Simulation summary

| Compound | Space group | Functional | Remark | ΔE_f [eV per atom] |
|---|---|---|---|---|
| HfTiSnS6 | Cm | PET-OMat-S+D3(BJ) (machine-learned potential) | - | -1.17 |
| HfW3C4 | C2/m, #12 | HSE06 | doubtful: it includes the strain energy of another functional's geometry | -0.11 |
| La2PtCuGe4 | Amm2, #38 | N12 | doubtful: it includes the strain energy of another functional's geometry | -0.83 |
| PbCdSn2Se4 | C2/m | r2SCAN | - | -0.52 |